DFT results

crystal  space group  functional  result
TlBa3IrO6  R-3c  DFT (r2SCAN)  mean Bader charge (Tl) 1.16 e; mean Bader charge (Ba) 1.54 e; mean Bader charge (Ir) 1.43 e; mean Bader charge (O) -1.20 e
La2ScHfAs4  P2/m  DFT (r2SCAN)  mean Bader charge (La) 1.58 e; mean Bader charge (Sc) 1.67 e; mean Bader charge (Hf) 1.84 e; mean Bader charge (As) -1.67 e
AgGa3Al3  P-1  DFT (r2SCAN)  mean Bader charge (Ag) -0.74 e; mean Bader charge (Ga) -0.32 e; mean Bader charge (Al) 0.57 e
C16H12F2N2O2  P-1  r²SCAN+rVV10  mean Bader charge (C) 0.30 e; mean Bader charge (H) 0.14 e; mean Bader charge (O) -1.20 e; mean Bader charge (N) -1.33 e; mean Bader charge (F) -0.69 e
Hf2Ru3Sb2  R3m  DFT (r2SCAN)  mean Bader charge (Hf) 1.62 e; mean Bader charge (Ru) -1.02 e; mean Bader charge (Sb) -0.09 e
Sr2RhN2  I4/mmm  DFT (r2SCAN)  mean Bader charge (Sr) 1.46 e; mean Bader charge (Rh) 0.00 e; mean Bader charge (N) -1.46 e
Y3As2P  P-3m1  DFT (r2SCAN)  mean Bader charge (Y) 1.84 e; mean Bader charge (As) -1.82 e; mean Bader charge (P) -1.89 e
FeRu4Ga3  P4/mmm  DFT (r2SCAN)  mean Bader charge (Fe) 0.59 e; mean Bader charge (Ru) -0.55 e; mean Bader charge (Ga) 0.54 e